Calculated properties

With r2SCAN meta-GGA, we obtain for the 57Fe Mössbauer resonance in tetragonal Nb2Fe5SiB2 in #127 an average isomer shift relative to α-Fe of -0.02 mm/s.

With r2SCAN meta-GGA, we obtain for the 57Fe Mössbauer resonance in monoclinic Nb2FeRuAs2 in #6 an average isomer shift relative to α-Fe of 0.04 mm/s.

With r2SCAN meta-GGA, we obtain for the 57Fe Mössbauer resonance in tetragonal Ti5NbFe4 in #123 an average isomer shift relative to α-Fe of -0.28 mm/s.

Calculations on the 57Fe Mössbauer resonance in monoclinic Rb2Fe2I7 in #8 with r²SCAN+rVV10 yield an average isomer shift relative to α-Fe of 0.44 mm/s.